Task: estimate the r2SCAN result for one impact of a neutral 50 eV Ar atom on reconstructed bare β-Si₃N₄(0001) (incident at 75° from the normal, on a line that passes 1.55 Å from N 0.5 Å below the top and 1.64 Å from Si 0.9 Å below the top, slab at 0 K, at the moment of the greatest force on the projectile) (remark: not checked against measurements; one trajectory, not a mean).
Answer: E_pot − E_pot(slab at rest, projectile at ∞) 5.07 eV

Q: What does RPBE on r2SCAN geometries give for one impact of a neutral 25 eV Ar atom on free h-BN monolayer in vacuum (incident along the normal, on a line that passes 0.08 Å from N at the top and 1.38 Å from B at the top, slab at 0 K, at the moment of the greatest force on the projectile) (remark: not checked against measurements; one trajectory, not a mean)?
A: The E_pot − E_pot(slab at rest, projectile at ∞) is 10.37 eV.

Task: estimate the PBEsol on r2SCAN geometries result for one impact of a neutral 5 eV F atom on Si(100)-(2×1), with one Cl on each dimer atom (incident along the normal, on a line that passes 1.91 Å from Si 1.2 Å below the top and 0.14 Å from Si 2.5 Å below the top, slab at 0 K, at the moment of the greatest force on the projectile) (remark: not checked against measurements; one trajectory, not a mean).
Answer: E_pot − E_pot(slab at rest, projectile at ∞) 1.46 eV